Computed values

Crystal	Symmetry	Functional	TDDFT principal electron energy-loss peak position [eV]
Na2ZnSi2O6	C2/c	time-dependent r²SCAN	21.5
divanadium phosphide	Pnma	time-dependent LDA	22.6
Zr2CuAl5	Pbam	time-dependent r²SCAN	16.6
MnP-type zirconium monotelluride	-	time-dependent r²SCAN	18.0
Ir2RuTe6	C2/m	time-dependent r²SCAN	20.1
Cr4AlS8	F-43m	time-dependent r²SCAN	21.7
Li2CdAl	Pmma	time-dependent r²SCAN	11.4
MnRaS2	Cmcm	time-dependent r²SCAN	22.3